DFT results

At the PBE0 level, Al15CuMg8O32 (R-3m, rhombohedral) shows a formation energy of -2.99 eV per atom.

According to r2SCAN meta-GGA, C2Nb2Ta (R-3m, rhombohedral) has a formation energy of -0.65 eV per atom.

According to r²SCAN+rVV10, LiCaSb (Pnma) has a formation energy of -1.11 eV per atom.

At the r²SCAN+rVV10 level, NaO2Tl (R-3m, rhombohedral) shows a formation energy of -1.27 eV per atom.

At the r²SCAN+D3 level, Nb3Te2 (I4/mmm, tetragonal) shows a formation energy of -0.41 eV per atom.

At the HSE06 hybrid DFT level, GaInMgTe4 (I-4, tetragonal) shows a formation energy of -0.62 eV per atom.

At the r2SCAN meta-GGA level, BaCuErS3 (Cmcm, orthorhombic) shows a formation energy of -2.00 eV per atom.

At the r²SCAN+U+rVV10 level, Ni4O12Sb3Sc (P1, triclinic) shows a formation energy of -1.68 eV per atom.

According to r²SCAN+U+rVV10, BrCrO (Pmmn, orthorhombic) has a formation energy of -1.71 eV per atom.

According to r2SCAN meta-GGA, B2Fe5Y (Immm, orthorhombic) has a formation energy of -0.22 eV per atom.

According to r²SCAN+rVV10, AsScTe (P4/nmm, tetragonal) has a formation energy of -1.12 eV per atom.

According to r2SCAN meta-GGA, L21 Ag2InSc has a formation energy of -0.34 eV per atom.

At the r2SCAN meta-GGA level, Ba3NPb (P6_3/mmc, hexagonal) shows a formation energy of -0.74 eV per atom.

At the r2SCAN meta-GGA level, CaRuSi2 (P2_1/m, monoclinic) shows a formation energy of -0.69 eV per atom.

According to HSE06 hybrid DFT, Ni2O4Ti (Fd-3m, cubic) has a formation energy of -2.23 eV per atom.

According to r²SCAN+rVV10, L21 GaRu2Ta has a formation energy of -0.66 eV per atom.

According to r2SCAN meta-GGA, GeLi2N2 (I-42d, tetragonal) has a formation energy of -0.57 eV per atom.

At the r2SCAN meta-GGA level, CrF36Y11 (P1, triclinic) shows a formation energy of -4.31 eV per atom.

According to r²SCAN+rVV10, Bi2O6S (C2/c, monoclinic) has a formation energy of -1.55 eV per atom.

At the r2SCAN meta-GGA level, AgNi2Y2 (Cmmm, orthorhombic) shows a formation energy of -0.36 eV per atom.

At the r²SCAN+U level, GaO4V2 (I4_1/amd, tetragonal) shows a formation energy of -2.37 eV per atom.

At the HSE06 hybrid DFT level, AgAsO4Sr (Pnma, orthorhombic) shows a formation energy of -1.71 eV per atom.

According to r2SCAN meta-GGA, Mg3N4SiSr (I4_1/a, tetragonal) has a formation energy of -1.18 eV per atom.

According to r²SCAN+rVV10, Au2F8Sn (P-1, triclinic) has a formation energy of -1.76 eV per atom.